DFT results

We ran rVV10 on a Lu_V center (5-fold site) in triclinic V₂O₅ (vanadium pentoxide) [P1̄] (on 1 of 8 sublattice sites) and found that its largest spin moment on one atom is 0.917 μB.
We ran AM05+U on tetragonal UOS (uranium oxysulfide) [P4/nmm] and found that its largest spin moment on one atom is 2.031 μB. Measurements on it find an ordered moment of 1.9 μB (for U, neutron diffraction).
We ran TM on a Ni_Pt center (next to 6 Pt and 6 Rh) in trigonal Rh₂Pt₇ [P3̄1m] (on 1 of 21 sublattice sites) and found that its largest spin moment on one atom is 0.001 μB.
We ran DFT (LDA) on orthorhombic Mg₃MnN₃ [Cmcm] and found that its largest spin moment on one atom is 1.638 μB.
When a Re_Mg center in post-perovskite magnesium metasilicate (25% Re-doped) is calculated with hybrid DFT (HSE06) (remark: doubtful: two programs disagree under PBEsol), the largest spin moment on one atom is 0.556 μB.
When a neutral Li vacancy in LiH2AsOF6 [Imma] (44-atom cell) is calculated with hybrid DFT (HSE06) (remark: doubtful: differences from other cells or methods may come from unequal k-meshes, smearings or other settings), the largest spin moment on one atom is 0.220 μB.
When NdB3O6 [C2/c] is calculated with PBEsol+SOC (remark: doubtful), the largest spin moment on one atom is 2.780 μB and the largest orbital moment on one atom, in size is 1.803 μB.
When OsBr4 [Cmmm] is calculated with rev-vdW-DF2, the largest spin moment on one atom is 1.203 μB.
When cubic Cs₂MnZnF₆ [Fm3̄m] is calculated with WC, the largest spin moment on one atom is 4.632 μB.
We ran DFT (PBEsol) on monoclinic Sr₂GdRuO₆ [P2₁/c] (remark: not the ground state) and found that its largest spin moment on one atom is 6.840 μB.
When rhombohedral Ti₃CrTe₈ [R3̄m] is calculated with hybrid DFT (HSE06), the largest spin moment on one atom is 3.308 μB.
When monoclinic SrAgCrTe₃ (010) [P2₁/m] (8.4 Å thin film) is calculated with DFT (LDA), the largest spin moment on one atom is 3.214 μB.